First-principles data

h-BN (space group P63/mmc), +1.5% uniaxial strain along [1-100]; GFN1-xTB (tight binding); strain energy per atom: 4.903 meV atom⁻¹; σ_uniaxial (tensile > 0): 11.17 GPa
spinel Ni2GeO4; hybrid DFT (HSE06); formation energy: -1.65 eV per atom
hexagonal Au2Al (space group P63/mmc, No. 194); hybrid DFT (HSE06) (remark: doubtful: it relaxed to a cell whose proportions differ from the given one's by over 8%); formation energy: -0.23 eV per atom [experimental value: Au2Al (phase not stated): formation enthalpy -25 kcal/mol, or -0.361 eV/atom (298 K)]
SrSbAs2 (space group C2/m); vdW-DF2; enthalpy of mixing ΔH_mix from the C2/m end members SrSb3 and SrAs3: 5.383 meV atom⁻¹